Simulation summary

Crystal; Symmetry; System; Theory; Remark; Result
KCdCrBr6; P312; -0.5% biaxial strain in the (0001) plane; DD-PBE0; -; net spin moment 0.3 μB/atom
trigonal In6P3AsSb2; P3m1; +2% uniaxial deformation along [0001]; r²SCAN; -; "strain energy 3.400 meV/atom; uniaxial stress (tension positive) 1.869 GPa"
tetragonal ZrHfSi2; P4/mmm; +1% uniaxial deformation along [100]; PBEsol; -; "DOS within ~0.2 eV of EF 0.245 states/eV per atom; ⟨vF⟩ 3.839 10⁵ m/s; strain energy 0.600 meV/atom; uniaxial stress (tension positive) 0.872 GPa"
Mn2CoSi; I4/mmm; -; MGGAC; doubtful; "DOS within ~0.2 eV of EF 0.359 states/eV per atom; DOS spin polarization near EF 100 %; largest local spin magnetic moment μ_spin 3.346 μB"
tetragonal Cu3W; P4/mmm; -; PBEsol; -; "DOS within ~0.2 eV of EF 0.535 states/eV per atom; ⟨vF⟩ 5.129 10⁵ m/s"
rhombohedral Ru3VNbGe2; R3m; -; TPSS; -; DOS within ~0.2 eV of EF 0.076 states/eV per atom
hexagonal ZnPbOTe; P6_3mc; -; MACE-MPA-0 (machine-learned potential); -; "arithmetic mean of the Voigt and Reuss shear moduli 15.16 GPa; Young's modulus E in the Hill approximation 40.52 GPa; elastic stiffness coefficient c11 76.72 GPa; elastic stiffness coefficient c12 42.83 GPa; elastic stiffness coefficient c13 25.00 GPa; elastic stiffness coefficient c33 49.42 GPa"
U4ReOsAl6; P-3m1; +4.5% uniaxial strain along [0001], other dimensions held; PBEsol; -; "average nearest-neighbor distance 2.776 Å; shortest Os–neighbor distance in the first coordination shell 2.776 Å; longest Os bond length in the first coordination shell 3.036 Å"
monoclinic Sn2Pb4S3Se3; Cm; -; PBEsol; -; formation enthalpy -0.5 eV atom⁻¹
monoclinic GaAlZn8; C2/m; biaxial ε∥ = -1%, (001) plane; HISS; -; V/N 15 Å³/atom
monoclinic Pt2Cr; Cm; -; LDA; doubtful: the run may have ended in a false, metastable or unconverged electronic or spin state; largest local spin magnetic moment μ_spin 0.012 μB
davemaoite (CaSiO3); Pm-3m; -3% uniaxial deformation along [001]; HSE06; -; average electron effective mass 0.38 m₀